Calculated properties

| crystal | space group | system | theory | result | experimental value |
|---|---|---|---|---|---|
| Na3Cu3SeS2 | Cmcm | - | r2SCAN+rVV10 | incompressibility 52 GPa | - |
| ThZr6Ni7In3PbBi3 | R3 | temperature: 900, bands: hse06, doping: 19 | Boltzmann transport at a constant relaxation time (r2SCAN's bands fitted to HSE06's, with spin-orbit coupling) | S (n_e = 10¹⁹ cm⁻³, T = 900 K, constant τ) -244 μV/K; conductivity mass of electrons (n = 10¹⁹ cm⁻³, T = 900 K) 0.58 m₀; Fermi surface complexity factor at an electron concentration of 10¹⁹ cm⁻³ and 900 K 2.9; n-type PF_max (900 K, τ = 10 fs) 39.6 μW/(cm K²); n-type PF_max (best axis, 900 K, τ = 10 fs) 42.9 μW/(cm K²); best-to-worst-axis S²σ ratio at 900 K, at the electron concentration that maximises the best-axis S²σ 1.3 | - |
| K4AuI3 | Cmmm | - | r2SCAN+rVV10 | density ρ 3.69 g/cc; energy above the convex hull of competing phases 41 meV per atom; atomisation energy per atom 2.78 eV/atom | - |
| Li2BaGaAlO2N2 | P2/m | - | DFT (LDA) | enthalpy of formation -1.8 eV/atom | - |
| YAl3N4 | P63mc | - | r2SCAN, of the electrons alone, at long wavelengths | birefringence Δn 0.040; index of refraction (n) 2.213 | - |
| Pt2TiO6 | Pbcn | temperature: 300, grain: 50 | DFT (r2SCAN) | maximum directional lattice thermal conductivity at 300 K from the Boltzmann transport equation with r2SCAN 29.96 W/mK; isotropic average of the lattice thermal conductivity tensor at 300 K without isotopic disorder (phonon Boltzmann equation, r2SCAN meta-GGA) 25.48 W/mK; 4-phonon to total scattering rate ratio for heat-carrying modes (phonon BTE, r2SCAN, 300 K) 2.4 %; MFP below which phonons contribute 50% of κ_lat at 300 K (r²SCAN, BTE) 141.8 nm; lattice contribution to the thermal conductivity along a at 300 K (Boltzmann transport, r2SCAN functional) 26.68 W/mK; lattice thermal conductivity along the b axis at 300 K (BTE, r2SCAN) 18.96 W/mK | - |
| CuTaO3 | R-3c | - | r2SCANh | electronic dielectric constant 6.67; frequency of the lowest-lying optic mode at the zone centre 45 1/cm; highest Γ-point phonon frequency including LO–TO splitting 879 1/cm | - |
| Zn8(NH2)8ClF7 | P1 | - | DFT (r2SCAN) | piezoelectric coefficient e_33 along the direction of its maximum 0.77 C m⁻²; highest longitudinal piezoelectric charge constant 48.8 pC/N; g_33,max 612.5 mV m/N; maximum shear piezoelectric coefficient 46.3 pC/N; hydrostatic piezoelectric strain constant 27.2 pC/N; max. k_t² 40.0 % | - |
| Na4F | R-3m | (01-12) surface | DFT (r2SCAN) | vacuum work function 2.6 eV | - |
| zinc-blende GeSi | F-43m | - | a model fitted to full electron-phonon transport (PBEsol, on bands fitted to HSE06's) | maximum n-type power factor (direction-averaged, from a model fitted to full matrix elements) 82 μW/(cm K²) | - |
| Ra3PbO | R-3 | - | DFT (r2SCAN) | net magnetization 0.0 μ_B/atom | - |
| BiSb2Te3 | P-3m1 | - | r2SCAN+rVV10 | hyperbolic window width ΔE 0.00 eV; chroma C* 2; lightness L* 88; a* (CIE 1976 L*a*b*) 0.00; CIELAB b* -2; solar absorptance of a flat surface 34 % | - |
| Te5S | C2 | - | r2SCAN+rVV10 | enthalpy of formation 0.0 eV/atom | - |
| GeSiB5 | Cm | - | r2SCAN+rVV10 | modulus of elasticity in shear 142 GPa; Young's modulus E 331 GPa | - |
| beta-ZrNBr | - | - | DFT (r2SCAN) | density ρ 5.27 g/cc; energy above the convex hull of competing phases -183 meV per atom; atomisation energy per atom 5.84 eV/atom | - |
| zircon-type LuVO4 | I41/amd | temperature: 300 | DFT (r2SCAN) | phonon thermal conductivity along the c axis at 300 K from r2SCAN Boltzmann transport calculations 7.48 W/mK | thermal conductivity 9.77 W/(m K) (zircon type, along c) |
| NaLi2Ca3Mg3SbAs2Te3 | P31m | - | HSE06 with spin-orbit coupling | calculated band gap 2.2 eV | - |
| RuBe3 | Pmma | - | DFT (r2SCAN) | enthalpy of formation -0.4 eV/atom | - |
| GaAl4N5 | P3m1 | temperature: 300, grain: 20 | DFT (r2SCAN) | phonon thermal conductivity along the c axis at 300 K from r2SCAN Boltzmann transport calculations 58.02 W/mK | - |
| Ba2Nb5V3O11N | Amm2 | - | DFT (r2SCAN) | modulus of elasticity in shear 120 GPa; Young's modulus E 299 GPa | - |
| Y9Sn4Se10 | Cmmm | pair: Se Sn | a learned potential, in random cells that it relaxed and DFT didn't | ordering energy ΔE_ord from a machine-learned interatomic potential, in cells optimised with that potential and not with DFT 238 meV per atom | - |
| MoPo2 | P6_3/mmc | - | r2SCAN+D4 | volume 28 Å^3/atom | - |
| LiGaSiAs2Te | Cc | - | r2SCAN+rVV10 | enthalpy of formation -0.4 eV/atom | - |
| Li2NdAgBi | P4/nmm | compare: mixture | LDA against the same mixture | formation energy with respect to competing phases (LDA) 13 meV per atom | - |